Calculated properties

Task: estimate the PET-OMat-S (machine-learned potential) result for V_Ga[0] (site 3 of 4) in Ga4InP4Sb (space group Cm) (supercell size: 30 atoms, reference: pure elements).
Answer: defect formation enthalpy ΔHf 3.9 eV

Task: estimate the LDA result for β-Ga2O3 (space group C2/m).
Answer: formation energy from the elements -2.2 eV/atom
Experimentally, it has a formation enthalpy of -1079.5 kJ/mol, or -2.2377 eV/atom.

Task: estimate the PET-MAD-S 1.6 (machine-learned potential) result for Cd_In in Al2InP2As (space group Imm2) (1 of 5 replaced).
Answer: substitution energy 0.7 eV

Task: estimate the GGA-PBE result for O_i[0] in Yb-Mg-Bi compound YbMg2Bi2 (space group P-3m1) ((0001)-oriented, in-plane biaxial strain of -1.2%, supercell size 30 atoms).
Answer: maximum host-atom displacement 0.794 Å

Q: What does GGA-PBEsol give for V_Ge[0] (site 1 of 2) in 4H-germanium (space group P63/mmc) (supercell size: 32 atoms)?
A: The average outward relaxation of the first-neighbor shell around the defect is -0.316 Å and the maximum host-atom displacement is 0.489 Å.

Task: estimate the GGA-PBEsol result for Ta_Ca in calcium diazenide (space group I4/mmm) (1 of 8 replaced).
Answer: a-axis lattice constant 3.560 Å, unit-cell parameter c 5.868 Å, ⟨d⟩ from the doped site to its 10 NNs 2.370 Å and volume change per atom -0.162 %

Task: estimate the MACE-MPA-0 (machine-learned potential) result for the (10-10) indium surface (space group P63/mmc) (8.7 Å thick film) (remark: doubtful: this method may have relaxed the cell to another structure than the given one).
Answer: surface energy σ 0.3 J m⁻²
When In (phase not stated) is measured, the mean surface energy is 0.674 J/m² (high temperature, printed temperature unit doubtful).

Q: What does PBEsol+D3 give for the (11-20) facet of magnesium zinc oxide MgZnO2 (space group P3m1) (9.9 Å thick film)?
A: The E_vac − E_CBM is 3.4 eV.

Q: What does r²SCAN give for the (10-10) surface of NiAs-type VP (space group P63/mmc) (10.7 Å film) (remark: doubtful: it includes the strain energy of another functional's geometry)?
A: The surface energy σ is 1.7 J m⁻².

Task: estimate the HSEsol result for Tl3NbSe4 (space group I-43m).
Answer: calculated energy gap 2.8 eV

Q: What does GGA-PBEsol give for the vanadium niobium oxide VNbO5 (space group P2/m)?
A: The mass density is 3.410 g/cm³, the mean NN distance is 1.771 Å, the unit cell dimension b is 3.404 Å, the lattice angle β of the conventional cell is 91.67 ° and the average nearest-neighbor distance around V (CN = 5) is 1.808 Å.

Q: What does r²SCAN give for GeSi2 (space group Imm2)?
A: The a-axis lattice constant is 3.899 Å, the unit cell dimension b is 11.68 Å, the unit-cell parameter c is 5.504 Å, the mass density is 3.412 g/cm³, the mean NN distance is 2.369 Å and the minimum pair distance r_min (H atoms omitted) is 2.352 Å.

Task: estimate the GGA-PBEsol result for SnGe3O8 (space group C2).
Answer: shear modulus (VRH average) 17.09 GPa and isotropic Young's modulus in the Voigt–Reuss–Hill (VRH) scheme 36.19 GPa

Q: What does GGA-PBEsol give for the (11-20) facet of lead cadmium sulfide PbCdS2 (space group R-3m) (6.0 Å thick film)?
A: The ionization potential is 4.7 eV.

Task: estimate the PBE+D3(BJ) result for Sb8Se5STe6 (space group P1).
Answer: a-axis lattice constant 8.251 Å, unit cell dimension b 8.263 Å, unit-cell parameter c 10.06 Å, mass density 6.230 g/cm³, mean NN distance 2.850 Å and average layer-to-layer distance 9.772 Å

Q: What does PBE+D3(BJ) give for the (100) In5P3As2 surface (space group I-4m2) (8.4 Å thick film)?
A: The E_vac − E_CBM is 4.0 eV.